First-principles data

Compound, Space group, Case, Method, Result
CrMn3O8 (chromium manganese oxide), "C2/m, monoclinic", -1.6% uniaxial strain along [001], optB88-vdW, average DOS within approximately ±0.4 eV of the Fermi level 0.312 states/eV per atom; spin polarisation near the Fermi level -36.98 %; max. atomic spin moment ms 2.469 μ_B
Zr2TiGeO8, "Cm, monoclinic", at 20 GPa, r2SCAN meta-GGA, lattice parameter a 12.31 angstrom; b-axis lattice constant 3.704 angstrom; unit-cell parameter c 6.567 angstrom; crystallographic density Dx 5.030 g/cc; mean nearest-neighbour distance 1.849 angstrom; d_min(O–first shell) 1.744 angstrom